Calculated properties

We ran PET-OMat-S (machine-learned potential) on a (101) slab of tetragonal Al8 Si1 in I4/mmm, no. 139 (10.8 Å film) and found that its surface energy σ is 0.91 J m⁻².